| formula | symmetry | case | functional | Ir off-site displacement Δr [Å] |
|---|---|---|---|---|
| 4H-carborundum | P6₃mc, hexagonal | Ir substituting for C (Ir(C)), 4H polytype, quasicubic carbon site, +1 charge state | DFT (r2SCAN) | 0.07 |